## CsBiVI6 (space group P312)
r²SCAN+U+rVV10 shifted to the HSE06 gap results
refractive index at 589 nm (E ⊥ c): 2.28
refractive index along the c axis at 589 nm: 2.16

## Y2OTe2 (space group Ibam, No. 72)
r²SCAN+rVV10 shifted to the HSE06 gap results
n (E ∥ a, λ = 589 nm): 3.07
nb(589 nm): 4.22
refractive index along the c axis at 589 nm: 3.30

## C30H32N2O8 (space group P-1, No. 2)
r²SCAN+rVV10 shifted to the HSE06 gap results
n (λ = 589 nm, E at 8° to a): 1.59
refractive index at 589 nm in a direction 9° from the b axis: 1.90
n (λ = 589 nm, E at 34° to c): 2.17

## CaLaAsSe (space group R3m)
r²SCAN+rVV10 shifted to the HSE06 gap results
refractive index at 589 nm (E ⊥ c): 3.47
refractive index along the c axis at 589 nm: 3.50

## C4H10Bi (space group P2_1/c, No. 14)
r²SCAN+rVV10 shifted to the HSE06 gap results
n (λ = 589 nm, E at 44° to a): 1.99
nb(589 nm): 2.09
n (λ = 589 nm, E at 20° to c): 2.18

## NaLi2MnBr6 (space group P1, No. 1)
r²SCAN+U+rVV10 shifted to the HSE06 gap results
n (λ = 589 nm, E at 33° to c): 1.98
n (λ = 589 nm, E at 59° to a): 1.79
n (λ = 589 nm, E at 49° to a): 2.11

## TlCaVO4 (space group P21/m)
r²SCAN+rVV10 shifted to the HSE06 gap results
nb(589 nm): 1.99
n (λ = 589 nm, E at 3° to c): 2.05
refractive index at 589 nm for light polarized almost perpendicular to the bc plane: 2.06

## Rb3Na2TlBi2 (space group P3m1, No. 156)
r²SCAN+rVV10 shifted to the HSE06 gap results
refractive index at 589 nm (E ⊥ c): 3.38
refractive index along the c axis at 589 nm: 2.84

## Na2PtH4 (space group I4/mmm, No. 139)
r²SCAN shifted to the HSE06 gap results
refractive index at 589 nm (E ⊥ c): 1.96
refractive index along the c axis at 589 nm: 2.01

## KCu2IBr2 (space group P21/m)
r²SCAN+rVV10 shifted to the HSE06 gap results
nb(589 nm): 2.03
n (λ = 589 nm, E at 38° to c): 2.05
n (λ = 589 nm, E at 17° to a): 2.11

## K2MnRh2S6 (space group C2/m, No. 12)
r²SCAN shifted to the HSE06 gap results
refractive index at 589 nm approximately along c*: 2.36
n (λ = 589 nm, E at 29° to a): 3.45
refractive index at 589 nm in a direction 30° from the b axis: 3.49

## Rb4CeAc3S8 (space group R-3m, No. 166)
r²SCAN+rVV10 shifted to the HSE06 gap results
refractive index at 589 nm (E ⊥ c): 2.00
refractive index along the c axis at 589 nm: 1.92

## TlCaBiI6 (space group P312, No. 149)
r²SCAN shifted to the HSE06 gap with spin–orbit coupling results
refractive index at 589 nm (E ⊥ c): 2.91
refractive index along the c axis at 589 nm: 2.83

## AgTeF5 (space group C2/c)
r²SCAN shifted to the HSE06 gap results
nb(589 nm): 1.76
refractive index along a* (λ = 589 nm): 1.80
refractive index along the c axis at 589 nm: 2.41

## Pb3CuGe5O14 (space group C2/c)
r²SCAN shifted to the HSE06 gap results
n (λ = 589 nm, E at 23° to a): 1.92
nb(589 nm): 1.95
n (λ = 589 nm, E at 11° to c): 1.96

## LiLuCl4 (space group P2/c, No. 13)
r²SCAN+rVV10 shifted to the HSE06 gap results
n (λ = 589 nm, E at 31° to a): 1.79
nb(589 nm): 1.80
n (λ = 589 nm, E at 32° to c): 1.82